In6Sb2AsP3 in P31m, No. 157 | SevenNet-0 (machine-learned potential) | ΔHf: -0.2 eV atom⁻¹
HfSn2SiO8 in Pmmm, No. 47 | DFT-PBEsol | ΔHf: -2.3 eV atom⁻¹
beta-magnesium chloride in P-3m1, No. 164 | PBE+D3(BJ) | ΔHf: -2.0 eV atom⁻¹ [lab value: MgCl2 (R-3m): formation enthalpy -641.32 kJ/mol (298.15 K)]
1T-TiSe2 in P-3m1, sheet, 1 layer | PBE+D3(BJ) | ΔHf: -1.0 eV atom⁻¹
ordered BiSbSe0.5Te2.5 in C2/m, No. 12, 2D form, 1 layer | SevenNet-0+D3(BJ) (machine-learned potential) | ΔHf: -0.2 eV atom⁻¹
4H-silicon carbide | MACE-MPA-0 (machine-learned potential) | ΔHf: -0.3 eV atom⁻¹ [lab value: formation enthalpy -66.6 kJ/mol, or -0.345 eV/atom (4H)]
TaNb2C3 in I4/mmm, No. 139 | DFT-PBEsol (remark: doubtful: it includes the strain energy of another functional's geometry) | ΔHf: -0.7 eV atom⁻¹
ordered Hf0.2Zr0.4Ti0.4N in R3m, No. 160 | SevenNet-l3i5 (machine-learned potential) | ΔHf: -1.7 eV atom⁻¹
Ba2SnPbHf4O12 in Pmm2, No. 25 | DFT-PBE | ΔHf: -3.0 eV atom⁻¹
HfZrVSe6, 2D form | DFT-PBE | ΔHf: -1.1 eV atom⁻¹
rubidium auride in Pm-3m, No. 221 | RPBE (remark: doubtful: it includes the strain energy of another functional's geometry) | ΔHf: -0.3 eV atom⁻¹
ordered TiTa0.5Nb0.5Ru2 in P4/mmm, No. 123 | PET-MAD-S 1.6 (machine-learned potential) | ΔHf: -0.6 eV atom⁻¹
Si8Ge3C3Sn2 in P3m1 | MACE-MPA-0 (machine-learned potential) (remark: doubtful: it relaxed to a cell whose proportions differ from the given one's by over 8%) | ΔHf: 0.4 eV atom⁻¹
MnNi3Ti2O8 in R-3m | DFT-PBEsol | ΔHf: -1.8 eV atom⁻¹
Ga2AlAs3 in Imm2, No. 44 | DFT-r2SCAN | ΔHf: -0.5 eV atom⁻¹
ordered Sn0.375Si0.125Ge0.5 in P-43m, No. 215 | DFT-PBE | ΔHf: 0.1 eV atom⁻¹
PbO-type iron telluride, 2D form, 1 layer | PET-OMat-S (machine-learned potential) (remark: doubtful: it includes the strain energy of another functional's geometry) | ΔHf: -0.1 eV atom⁻¹
YOH in P4/nmm, No. 129 | MACE-MPA-0 (machine-learned potential) | ΔHf: -2.4 eV atom⁻¹
Hf3NbTi4Si8 in Pmm2, No. 25 | DFT-PBE | ΔHf: -0.5 eV atom⁻¹
NiSn in Pnma, No. 62 | DFT (LDA) (remark: doubtful: it includes the strain energy of another functional's geometry) | ΔHf: -0.3 eV atom⁻¹ [lab value: NiSn (phase not stated): formation enthalpy -62.7 kJ/mol (298 K)]
HfZrTi4N6 in C2/m, No. 12 | MACE-MPA-0 (machine-learned potential) | ΔHf: -1.7 eV atom⁻¹
La2BiAlO6 in R-3 | MACE-MPA-0 (machine-learned potential) | ΔHf: -2.8 eV atom⁻¹
FeTaSe4 in Cm, sheet, 1 layer | MACE-MPA-0 (machine-learned potential) (remark: doubtful: it includes the strain energy of another functional's geometry) | ΔHf: -0.5 eV atom⁻¹
ordered MgI1.25Br0.75 in Cm, No. 8, 2D form, 1 layer | MACE-MPA-0+D3(BJ) (machine-learned potential) | ΔHf: -1.5 eV atom⁻¹
ordered Ge1.5Si1.5N4 in Cc, No. 9 | DFT-r2SCAN (remark: doubtful: it includes the strain energy of another functional's geometry) | ΔHf: -0.7 eV atom⁻¹
PdNiB in Pmn2_1, No. 31 | DFT (LDA) (remark: doubtful: it includes the strain energy of another functional's geometry) | ΔHf: -0.1 eV atom⁻¹
ordered GaTe0.5Se0.5 in P6_3mc, No. 186, 2D form, 1 layer | PET-MAD-S 1.6+D3(BJ) (machine-learned potential) | ΔHf: -0.5 eV atom⁻¹
PbCaO2 in Pmma, No. 51 | RPBE+D3 (remark: doubtful: it includes the strain energy of another functional's geometry) | ΔHf: -2.0 eV atom⁻¹
Si3CGe2 in I-4m2, No. 119 | DFT-PBE (remark: doubtful: it includes the strain energy of another functional's geometry) | ΔHf: 0.4 eV atom⁻¹
Au3Ag2Cu7 in P-4m2, No. 115 | DFT-PBEsol | ΔHf: 0.0 eV atom⁻¹
Y2Ga2AlN5 in Cm, No. 8 | DFT-PBE (remark: doubtful: it includes the strain energy of another functional's geometry) | ΔHf: -1.0 eV atom⁻¹
Ta2VN3 in P-62m, No. 189 | DFT-PBE (remark: doubtful: it includes the strain energy of another functional's geometry) | ΔHf: -1.2 eV atom⁻¹